Calculated properties

[rev-vdW-DF2 on r²SCAN+rVV10 geometries] non-crystalline La2O3, reaction La-O + H2 → La-H + H-O of one molecule with one La-O bond, at one 2.44 Å bond chosen for a low-lying TS, where the attacked La has 6 O neighbors and the leaving O has 4 La, at 90°, 119° and 137° to the bond (remark: not checked against measurements; a learned potential made the glass; the search is unsure in glasses with a metal): ΔE(free molecule + empty glass → pre-reaction complex) = 0.06 eV
[r²SCAN+rVV10] amorphous Ta3N5, reaction Ta-N + H2 → Ta-H + H-N of one molecule with one Ta-N bond, at one 2.18 Å bond picked as typical, with the attacked Ta bonded to 6 N, and the leaving N to 3 Ta at angles of 92° and 95° to the bond (remark: not checked against measurements; a learned potential made the glass; the search is unsure in glasses with a metal): ΔE(free molecule + empty glass → pre-reaction complex) = 1.39 eV
[r²SCAN+rVV10] non-crystalline ZrSiO4, reaction Zr-O + NH3 → Zr-NH2 + H-O of one molecule with one Zr-O bond, attack on Zr bonded to 6 O, cleaving one typical 1.99 Å bond to O that links 3 Zr, at 107° and 119° to that bond (remark: not checked against measurements; a learned potential made the glass; other bonds change too; the search is unsure in glasses with a metal): ΔE(free molecule + empty glass → pre-reaction complex) = 0.14 eV
[rev-vdW-DF2 on r²SCAN+rVV10 geometries] non-crystalline TeO2, reaction Te-O + NH3 → Te-NH2 + H-O of one molecule with one Te-O bond, attack on Te bonded to 4 O, cleaving one 2.12 Å bond to O that bridges 2 Te at 141°, site chosen for low product energy (remark: not checked against measurements; a learned potential made the glass; other bonds change too): ΔE(free molecule + empty glass → pre-reaction complex) = 0.99 eV
[r²SCAN+rVV10] non-crystalline HfSiO4, reaction Hf-O + H2S → Hf-SH + H-O of one molecule with one Hf-O bond, attack on Hf bonded to 6 O, cleaving one typical 2.06 Å bond to O that links 3 Hf, at 111° and 115° to that bond (remark: not checked against measurements; a learned potential made the glass; other bonds change too; the search is unsure in glasses with a metal): ΔE(free molecule + empty glass → pre-reaction complex) = 0.78 eV
[r²SCAN on r²SCAN+rVV10 geometries] amorphous Si28B24N54C8H10 cell representing SiBCN with 8 at.% H, reaction B-N + CH3OH → B-OCH3 + H-N of one molecule with one B-N bond, site: one bond selected for low TS energy, length: 1.45 Å, attacked B neighbours: 3 N, leaving N neighbours: 1 H + 2 B, angles to the bond at N: 104°, 118° (remark: not checked against measurements; the glass is a bond-switching model; this glass's gap and easiest reactions may be those of defects): ΔE(free molecule + empty glass → pre-reaction complex) = -0.30 eV
[PBE0-D3(BJ) on r²SCAN+rVV10 geometries] non-crystalline Ta2O5, reaction Ta-O + HBr → Ta-Br + H-O of one molecule with one Ta-O bond, single reaction site picked for a low TS: breaking bond 2.01 Å, first shell of attacked Ta 5 O, first shell of leaving O 3 Ta, angles to the bond at leaving atom 100° and 141° (remark: not checked against measurements; a learned potential made the glass; the search is unsure in glasses with a metal): ΔE(free molecule + empty glass → pre-reaction complex) = 0.32 eV
[r²SCAN on r²SCAN+rVV10 geometries] amorphous As2Se3, reaction As-As + HF → As-F + H-As of one molecule with one As-As bond, at one 2.52 Å bond picked as typical, with the attacked As bonded to 2 Se and 1 As, and the leaving As to 2 Se and 1 As at angles of 93° and 106° to the bond (remark: not checked against measurements; a learned potential made the glass): ΔE(free molecule + empty glass → pre-reaction complex) = 0.03 eV
[rev-vdW-DF2 on r²SCAN+rVV10 geometries] amorphous Si2N2O, reaction Si-N + CH3OH → Si-OCH3 + H-N of one molecule with one Si-N bond, at one 1.73 Å bond picked for a low transition state, with the attacked Si bonded to 1 O and 3 N, and the leaving N to 3 Si at angles of 93° and 156° to the bond (remark: not checked against measurements; a learned potential made the glass; other bonds change too): ΔE(free molecule + empty glass → pre-reaction complex) = 0.04 eV
[r²SCAN+rVV10] amorphous SiO_x (x = 1.75) in a supercell of composition Si40O70, reaction Si-Si + HBr → Si-Br + H-Si of one molecule with one Si-Si bond, one bond selected for low TS energy, r = 2.32 Å, CN(attacked Si) = 3 O + 1 Si, CN(leaving Si) = 3 O + 1 Si, angles to the bond at the leaving atom 104°, 114° and 115° (remark: not checked against measurements; the glass is a bond-switching model): ΔE(free molecule + empty glass → pre-reaction complex) = -0.41 eV
[rev-vdW-DF2 on r²SCAN+rVV10 geometries] porous OSG (SiCOH) with CH3/Si = 2/3 (Si27C18O45H54 cell), reaction Si-CH3 + CH3OH → Si-OCH3 + CH4 of one molecule with one Si-CH3 bond, at one 1.84 Å Si–C linkage selected for a low-energy saddle point, target Si bonded to 3 O and 1 C, leaving C to 3 H and 1 Si, with Si–C–X angles of 111°, 111° and 112° (remark: not checked against measurements; the glass is a bond-switching model): ΔE(free molecule + empty glass → pre-reaction complex) = -0.56 eV
[r²SCAN+rVV10] non-crystalline HfAl2O5, reaction Hf-O + NH3 → Hf-NH2 + H-O of one molecule with one Hf-O bond, one site selected for low TS energy, d(Hf–O) = 1.95 Å, ∠Hf–O–Al = 161°, attacked Hf with 6 O neighbors, leaving O with 1 Al and 1 Hf (remark: not checked against measurements; a learned potential made the glass; other bonds change too; the search is unsure in glasses with a metal; includes a lasting rearrangement of the glass): ΔE(free molecule + empty glass → pre-reaction complex) = 0.74 eV